Computed values

| crystal | space group | system | theory | result |
|---|---|---|---|---|
| Ba2CN2Br2 | C2/m, #12 | - | DFT (LDA) | ΔE_f -1.88 eV/atom |
| TlMgYCl6 | P312, #149 | - | DFT-PBEsol | single-crystal elastic constant C13 13.64 GPa; single-crystal elastic constant C33 16.89 GPa; single-crystal elastic constant C44 8.18 GPa; Hill-averaged Poisson ratio 0.324; aggregate compressional wave velocity V_P 2.950 km/s; speed of sound (shear waves, polycrystal) 1.506 km/s |
| Hg7Se3Te4 | R3m, #160 | - | rMS-RPBEl | calculated band gap E_g 0.00 eV |
| CaZn4Se4Te | Imm2, #44 | [100]–[010] shear strain: +4.5% | DFT-r2SCAN | lowest q = 0 optical phonon frequency ν_opt (minus sign if imaginary) 25.23 1/cm; orientationally averaged electronic relative permittivity ε_r,∞ 6.119; n_avg (long-wavelength limit, mean over directions) 2.474 |